First-principles data

crystal  symmetry  system  functional  remark  result
fluorinated monoclinic ZrO2(-111), with 18.0 F per nm²  -  ligand transfer F* + SiHCl(CH3)2 → Cl* + SiHF(CH3)2, which hands Cl to a top Zr atom (originally bonded to 5 F and 3 O), 1.33 nm² cell  r2SCAN+rVV10  not checked against measurements; the ligand ends on another atom; the starting site has a lower form; the surface is metastable, as it has a lower form  reaction energy (from the separated reactants to the separated products) 0.03 eV
gaseous GeHI3  -  name: triiodogermane  ωB97X-D3(BJ)  -  Ge-H distance 1.525 Å; Ge-I distance (center to ligand) 2.470 Å; smallest H-Ge-I angle 109 degrees; largest H-Ge-I angle 110 degrees; smallest I-Ge-I angle 109 degrees; largest I-Ge-I angle 110 degrees
reaction CNH2* → CNH* + H* on Si-terminated ZrSi2(021) (axes c < a < b)  -  -  harmonic transition-state theory on r2SCAN+rVV10//rev-vdW-DF2  the same calculation in rev-vdW-DF2 missed its lab check on barriers  log10 of the forward rate constant in s⁻¹ (200 °C) 6.3; log10 of the forward rate constant in s⁻¹ (300 °C) 7.5; log10 of the forward rate constant in s⁻¹ (400 °C) 8.4; log10 of the backward rate constant in s⁻¹ (300 °C, per site at unit coverages) 3.0
a-InGaZnO (In:Ga:Zn = 2:1:2)  -  Zn atom (bonded to 5 O at 2.01 to 2.27 Å), quenched structure 1, no defects  LAK on r2SCAN geometries  such values missed their lab check; a learned potential made the glass  quadrupole coupling C_Q of ⁶⁷Zn -14.1 MHz
ordered Ge₀.₂₅Si₀.₇₅  P4̄m2, No. 115  Ta dopant on a Ge site, ordered phase of the alloy  r2SCAN with HSE06 band edges  spin-orbit coupling matters here, and is left out; less sure for a partly filled d or f shell; this method missed its lab check  transition level above valence band (+1/0) 0.25 eV; transition level below conduction band (+1/0) 0.68 eV; transition level above valence band (0/-1) 0.65 eV; transition level below conduction band (0/-1) 0.27 eV
gaseous Co(MeCp)2⁺  -  singlet, cation of: bis(methylcyclopentadienyl)cobalt  ωB97X-D3(BJ)  -  shortest Co-C distance (center to ligand) 2.025 Å; longest Co-C distance (center to ligand) 2.045 Å; MeCp-Co-MeCp angle 180 degrees
V_O+NH near the interface of amorphous Al₂O₃ on amorphous In₃GaZn₂O₈  -  0.4 Å into the a-Al₂O₃ from interface 1  HISS  one site in one model; a lower structure may be missing; not checked against measurements  binding energy (positive if bound) relative to a free NH radical (Fermi level at the VBM of amorphous In3GaZn2O8) -2.72 eV; binding energy (positive if bound) relative to a free NH radical (Fermi level at mid-gap of amorphous In3GaZn2O8) 0.47 eV; binding energy (positive if bound) relative to a free NH radical (Fermi level at the CBM of amorphous In3GaZn2O8) 3.66 eV
(110) surface of PtAl₂ in the fluorite structure after adsorption of one O atom per simulation cell  -  periodic surface cell of 148 Å²  r²SCAN  not checked against measurements  fraction of reflected electrons that keep their in-plane wavevector 0.78; fraction of electrons reflected into another band 0.28
dissociation of SiCl₂OC(CH₃)(CHC(CH₃)(O))* into SiClOC(CH₃)(CHC(CH₃)(O))* and Cl* on Si-terminated RhSi(011) (MnP structure, b < a < c setting)  -  -  rev-vdW-DF2  this method missed its lab check  activation barrier from the adsorbed reactant 0.21 eV
alpha-GaN  -  N–B defect pair (Nᵢ–B_Ga), charge +2, spin 1/2, about Cs symmetry, nucleus: N with 1 N at 1.39 Å and 2 Ga at 2.00 to 2.01 Å, 1.39 Å from the atom with the most spin, mean of 2 alike  HSE06  -  principal ¹⁴N hyperfine value (smallest in size) -4.39 MHz; principal ¹⁴N hyperfine value (middle in size) -4.99 MHz; principal ¹⁴N hyperfine value (largest in size) 16.4 MHz; core-polarization part of the isotropic ¹⁴N hyperfine coupling -5.86 MHz
elementary step BH₃* + F* ⟶ BH₂* + HF* on F-precovered Mo(110) at 10.7 F per nm²  -  surface cell area 1.12 nm²  r2SCAN+rVV10//rev-vdW-DF2  the same calculation in rev-vdW-DF2 missed its lab check on clean surfaces' barriers; the layer rearranges into a higher form than its reference, and a lower one may exist; the layer has a lower arrangement that the search missed  activation barrier from the separately adsorbed reactants 1.72 eV
an isolated pair of neutral Sb and Lu atoms  -  lowest electronic state found, spin-unrestricted  scalar-relativistic r2SCAN  -  net number of unpaired spins (1.5 Å apart) 0.00; net number of unpaired spins (1.6 Å apart) 0.00; net number of unpaired spins (1.8 Å apart) 0.00; net number of unpaired spins (2 Å apart) 0.00; net number of unpaired spins (2.2 Å apart) 0.00; net number of unpaired spins (2.4 Å apart) 0.00
a-InGaZnO₄ model prepared by cooling at 270 K/ps  -  In atom (bonded to 5 O at 2.08 to 2.25 Å), quenched structure 5, no defects  HSE06 on r2SCAN geometries  such values missed their lab check, which had only other elements; a learned potential made the glass  quadrupole coupling C_Q of ¹¹⁵In 259 MHz
fcc Ir  Fm-3m  Pt on Ir's site next to a vacancy of Ir, in the lowest form on its migration path  RPBE  the same calculation in PBEsol missed its lab check  lowest principal value of the elastic dipole (positive if it expands the crystal) -9.1 eV; middle principal value of the elastic dipole (positive if it expands the crystal) -8.9 eV; highest principal value of the elastic dipole (positive if it expands the crystal) -8.7 eV
the (112)[1-10] symmetric tilt grain boundary in C11b WSi2  -  -  RPBE  not checked against measurements  work of separation 2.89 J/m²
MoSi₂  I4/mmm, No. 139  Re dopant on a Mo site  RPBE  not checked against measurements  formation energy relative to that of Re's most stable site (extreme Mo-rich limit, where a native defect costs no energy) 0.00 eV; formation energy relative to that of Re's most stable site (extreme Si-rich limit, where a native defect costs no energy) 0.00 eV; formation energy relative to that of Re's most stable site (chemical potentials midway between their two extremes) 0.00 eV
amorphous SiO₂ surface at a coverage of 4.1 Si-CH₃ groups per nm²  -  C atom (in C4H10Al; bonded to 3 H and C; one of 2 alike) of reacted AlEt3 (split into C4H10Al (on O) and C2H5 (on Si)), coverage 0.69 × 10¹⁴ cm⁻²  r2SCAN ΔSCF on r2SCAN+rVV10 geometries  its lab check passed, but had no case like this; one small patch, and a learned potential made the glass; other products may be lower  core-level C 1s binding energy (from the vacuum level of the adsorbate-free surface, calibrated to one measured line) 290.19 eV
gaseous Hf(NMe2)2(OH)  -  name: bis(dimethylamido)(hydroxo)hafnium  B2GP-PLYP-D3(BJ)//ωB97X-D3(BJ)  not checked against measurements  vertical ionization energy 5.72 eV; adiabatic ionization energy 5.51 eV; vertical electron affinity 0.21 eV; adiabatic electron affinity 0.30 eV; anion vertical detachment energy 0.56 eV
process e⁻ + SnCl₃(OCH₂CF₃) → SnCl₃⁻ + OCH₂CF₃ (DEA, gas phase)  -  -  B2GP-PLYP-D3(BJ)//ωB97X-D3(BJ)  not checked against measurements  thermochemical threshold energy at 0 K -0.94 eV
an isolated pair of neutral Co and Lu atoms  -  lowest electronic state found, head-on collision, by centre-of-mass energy  scalar-relativistic LDA  not checked against measurements  distance of closest approach (at 1 eV) 1.524 Å; distance of closest approach (at 3 eV) 1.480 Å; distance of closest approach (at 10 eV) 1.379 Å; distance of closest approach (at 30 eV) 1.232 Å; distance of closest approach (at 100 eV) 1.028 Å; distance of closest approach (at 300 eV) 0.832 Å
GaN (wurtzite), Ca content 16.7% and Hf content 16.7% of cation sites  -  (0001) film, equibiaxial strain -2%, one SQS realization (Ga₃₂Ca₈Hf₈N₄₈), single polarization domain  GGA-PBEsol  not checked against measurements  elastic constant C11 246 GPa; elastic constant C12 129 GPa; elastic constant C13 114 GPa; elastic constant C33 250 GPa; elastic constant C44 53 GPa
LaPd₂Ga  Pnma, No. 62  DFT structure at the r2SCAN level, a axis longest and c shortest  r2SCAN + SOC  -  ballistic conductance per area (across the (111) plane) 0.299 ×10¹⁵ S/m²
a-InGaZnO (In:Ga:Zn = 1:1:2)  -  Ga atom (neighbours O at 1.87, 1.88, 1.89, 1.93 and 2.15 Å; nearest metal Ga at 3.10 Å), quenched structure 4, no defects  r2SCAN ΔSCF  not checked against measurements; a learned potential made the glass  core-level Ga 2p binding-energy shift (relative to its element's mean in the defect-free film) -0.11 eV
adsorbed HCl on clean IrO₂(110)  -  adsorbed as the whole molecule, 0.83 per square nanometre  r2SCAN+rVV10  the search probably missed a loosely bound state; distant slab atoms move, so it may depend on the cell's size; the thin slab distorts; at best metastable, as a reacted form is lower in r2SCAN+rVV10; a bond of the surface opens  shortest hydrogen bond (Cl-H···O, from the adsorbate's H to the acceptor) 1.59 Å; largest change in Cl-H bond length on adsorption 0.062 Å
cleavage of free RhHF₂⁺ into RhF₂ and H with the charge retained on the H fragment  -  -  ωB97M-V//ωB97X-D3(BJ)  not checked against measurements  dissociation energy at 0 K 4.67 eV
bare Rh(111)  -  C atom (in C6H5CoO; bonded to O and Co, and to 3 Rh of the surface) of the adsorbed product of the step CoCp(CO)2 → Co(C5H5)(CO)* + CO*, coverage 1.01 per nm²  r2SCAN on r2SCAN+rVV10 geometries  the product may have lower forms  Bader charge of C (ground state) 0.57 e; Bader charge of C (with the core hole, counting its charge) -0.13 e; adsorbate's gain of Bader electrons with the core hole (which overstates the charge transfer) 1.10
amorphous In-Zn-O with In:Zn = 2:1  -  O atom (bonded to 2 In and 2 Zn; to 2 In and 1 Zn without the defect; 2.65 Å from the defect) at interstitial H (charge -1; as H on metal; nearest metals In at 1.8 Å, In at 2.1 Å, In at 2.7 Å, Zn at 3.1 Å and Zn at 3.4 Å)  HSE06 on r2SCAN geometries  such values missed their lab check; a learned potential made the glass; usually not the lowest form at this charge; the sign means little, as η is near 1  quadrupole coupling C_Q of ¹⁷O -2.72 MHz
oxygen vacancy (V_O) in amorphous indium gallium zinc oxide with In:Ga:Zn = 1:2:1  -  simulation cell of 171 atoms, sample ID 6, Fermi level at the conduction band bottom, energies vs. ½O₂  r²SCAN  a learned potential made the glass; not checked against measurements  formation energy at the most stable site (charge +2) 2.03 eV; formation energy at the most stable site (charge 0) 2.69 eV
reaction TiCpCl3* + H* → TiCl3* + CpH* on Si-terminated C49-TiSi2(021) (axes a < c < b)  -  -  optB88-vdW//rev-vdW-DF2  this method puts whole depositions too far uphill; the surface itself rearranges  reaction energy (each species adsorbed separately) -0.57 eV
gas-phase dissociative electron attachment e⁻ + SiMe2(OSiMe3)2 → SiMe2(OSiMe3)⁻ + OSiMe3  -  parent molecule: octamethyltrisiloxane  r2SCAN-D4//ωB97X-D3(BJ)  not checked against measurements  thermochemical threshold energy at 0 K 4.86 eV
gas-phase reaction SiH3N(C(CH3)(NCH(CH3)2))(CH(CH3)2) → SiH3N(C(CH3)(NCHCH3))(CH(CH3)2) + CH3  -  -  r2SCAN+rVV10//PBE0-D3(BJ)  not checked against measurements  reaction enthalpy at 298 K 276.0 kJ/mol
additional Mg atom in porous low-k organosilicate (SiCOH) containing two CH3 groups for every three Si  -  charge state q = 0, lowest-energy site per supercell, averaged over supercells  r²SCAN  not checked against measurements; the glass is a bond-switching model  solution energy (against bulk Mg) 0.97 eV; solution energy (against a free Mg atom) -0.73 eV